Computed values

amorphous SiO2 with 1.4 free OH per nm², etch step (*O)3SiF + HF(g) → (*O)2SiF2 + *OH (HF breaking the Si-O back bond), at the Si that starts bonded to F at 1.58, O at 1.62, O at 1.64 and O at 1.66 Å, whose 1.66 Å bond breaks, 1.45 nm² cell / transition-state theory on HSE06-D3(BJ)//r2SCAN+rVV10 with a ωB97M-V cluster correction (remark: r2SCAN+rVV10 missed its lab check on barriers; one patch of a glass that a learned potential made; one site of one small amorphous model; the surface is metastable, as it has a lower form) / log₁₀ of the barrier-crossing rate (s⁻¹ per free site) from the gas phase at 25 °C and 1 Torr: -5.4 / log₁₀ of the barrier-crossing rate (s⁻¹ per free site) from the gas phase at 250 °C and 1 Torr: -2.1 / log₁₀ of the barrier-crossing rate (s⁻¹ per free site) from the gas phase at 600 °C and 1 Torr: -0.2 / common logarithm of the rate coefficient in s⁻¹ for crossing the barrier from the adsorbed state at 25 °C: -1.7 / common logarithm of the rate coefficient in s⁻¹ for crossing the barrier from the adsorbed state at 250 °C: 4.1 / common logarithm of the rate coefficient in s⁻¹ for crossing the barrier from the adsorbed state at 600 °C: 7.2